Compound & Symmetry & Method & Shear modulus [GPa] & Young's modulus E [GPa] \\
\hline
TbAuSb₂ & P4/nmm & r2SCAN & 29 & 77 \\
Sc₂GeSe & I4₁/amd & r2SCAN & 55 & 134 \\
La₂SnTe & C2/c & r2SCAN & 28 & 71 \\
LiTa2Se4 & P-3m1 & r²SCAN+rVV10 & 38 & 94 \\